Computed values

We ran rev-vdW-DF2 on the reaction Al(C2H5)2(dmap)* → Al(C2H5)(dmap)* + C2H5* on Al/Cu-terminated θ-CuAl2(101) (dmap: 1-dimethylamino-2-propoxide) (remark: this method missed its lab check) and found that its forward barrier E$_{a}$,fwd, referenced to the adsorbed reactant is 0.62 eV and its energy of the activated complex relative to the reactant in the gas phase is -0.98 eV.
We ran r²SCAN+rVV10//rev-vdW-DF2 on the reaction CH3COH* → CH3CO* + H* on Pt(111) (remark: the same calculation in rev-vdW-DF2 missed its lab check) and found that its forward barrier E$_{a}$,fwd, referenced to the adsorbed reactant is 0.25 eV.
When the reaction Al(EtCp)Cl* → Al(EtCp)* + Cl* on Al/Ru-terminated RuAl(110) is calculated with rev-vdW-DF2 (remark: this method missed its lab check; an adsorbate's ring lies on the surface, and has nearly left its metal), the forward barrier E$_{a}$,fwd, referenced to the adsorbed reactant is 0.46 eV.
When the reaction SiClI* → SiCl* + I* on Si-terminated HfSi(210) (axes b < c < a) is calculated with optB88-vdW//rev-vdW-DF2 (remark: the same calculation in rev-vdW-DF2 missed its lab check), the forward barrier E$_{a}$,fwd, referenced to the adsorbed reactant is 0.09 eV.